Computed values

* TlVN2 (Fd-3m): B3LYP theoretical smallest direct gap 1.633 eV, shear modulus (Hill average) 30.61 GPa, Young's modulus (Hill average) 84.41 GPa, elastic constant C11 141.2 GPa, elastic constant C12 103.6 GPa, elastic constant C44 42.44 GPa
* tetragonal WTa₈ (I4/mmm, No. 139): SCAN density of states within about 0.2 eV of the Fermi level 1.202 states/eV per atom
* cubic BiLa₆Se₈ (Fm3̄m, No. 225): r²SCAN volume 30.2 Å³ per atom
* orthorhombic Pt₃Te₂ (Cmcm, No. 63): rSCAN (remark: doubtful: it includes the strain energy of another functional's geometry) energy of formation -0.07 eV per atom
* tetragonal VLi₃O₄ (I4/mmm, No. 139): r²SCAN energy of formation -2.41 eV per atom
* rhombohedral Al₅N₃PSb (R3m, No. 160): GGA-PBEsol volume 14.6 Å³ per atom
* cubic Li₇Pt (Fm3̄m, No. 225), (001)-plane biaxial strain: +3%: MS2 energy relative to the unstrained cell 1.176 meV/atom, mean in-plane stress, positive in tension 0.353 GPa
* orthorhombic RhMnAsO (Pmmn, No. 59), ++−− spin pattern: GGA-PBEsol density of states within about 0.4 eV of the Fermi level 0.456 states/eV per atom, largest spin moment on one atom 3.824 μB, energy relative to the parallel start -42.43 meV per Mn atom